Calculated properties

1. HfZrTc2 (Fm-3m): r2SCAN+rVV10 K0 194 GPa
2. (110)-oriented Ni2Te3O8 surface (C2/c): r2SCAN+U IP 6.3 eV